First-principles data

Calculations on the Mn + Cd system (two neutral atoms in free space) (classical trajectories on the repulsive branch of the lowest potential curve found, at the stated c.m. energy) with scalar-relativistic MP2 (remark: not checked against measurements; less sure, as one determinant describes the pair poorly) yield a momentum transfer cross-section σmt at a collision energy of 100 eV of 4.34 Å², a momentum transfer cross-section σmt at a collision energy of 300 eV of 2.60 Å², a momentum transfer cross-section σmt at a collision energy of 1000 eV of 1.41 Å² and a momentum transfer cross-section σmt at a collision energy of 3000 eV of 0.753 Å².

With scalar-relativistic Hartree-Fock, we obtain for the Br + Lu system (two neutral atoms in free space) (classical trajectories on the repulsive branch of the lowest potential curve found, at the stated c.m. energy) (remark: not checked against measurements) a momentum transfer cross-section σmt at a collision energy of 100 eV of 5.05 Å², a momentum transfer cross-section σmt at a collision energy of 300 eV of 3.12 Å², a momentum transfer cross-section σmt at a collision energy of 1000 eV of 1.73 Å² and a momentum transfer cross-section σmt at a collision energy of 3000 eV of 0.964 Å².